Calculated properties

Ba3SrAm2Ir2O12 (space group P-4) | r2SCAN | shortest Ir–O bond length 1.97 Å | shortest Am–O bond length 2.21 Å | shortest Sr–O bond length 2.71 Å | shortest Ba–O bond length 2.78 Å